Q: What does r²SCAN give for interstitial H near the interface of nitrided SiO2 on 4H-SiC(11-20) (d = 1.5 Å from interface 2 into a-SiO<sub>2</sub>, bonding: 1 N (q = +1), 1 Si (q = -1)) (remark: one site in one model; its depth differs with its charge; the same calculation in HSE06 missed its lab check)?
A: The transition level above valence band of 4H-SiC (+1/-1) is 2.09 eV.